Calculations on Ni2CoV2Si4 (100) in I4mm (film thickness 7.5 Å) with DFT (PBEsol) yield a net moment of 0.12 μB/atom.
With rVV10, we obtain for PdPtTe2Se2 in P21/c a calculated gap between filled and empty levels of 0.000 eV.